crystal  system  functional  remark  result
S-for-Si substitution at the Σ5 (310)[001] STGB of fluorite CoSi2  Γ = 1/0.89 atoms/nm²  DFT (PBEsol)  not checked against measurements  solute binding energy at the most stable site relative to a substitutional site in bulk CoSi2, negative if bound -1.25 eV
atom of sulfur in place of silicon at the coincidence boundary between Si-terminated (111) CoSi2 and N-terminated (0001) TaN of the WC structure type  substitution at the most compressed Si site, coverage one solute per 0.86 nm², 7 and 12 surface cells matched, relative rotation 10.9°, TaN strained -2.2% and -2.2%  r2SCAN meta-GGA  not checked against measurements; an idealized interface, with no sites tried inside the TaN; a lower structure may exist; the clean interface may be only metastable; the solute relaxes over 1 Å off that site  segregation energy from substitutional solution in the CoSi2 bulk (negative when the solute is bound) 0.61 eV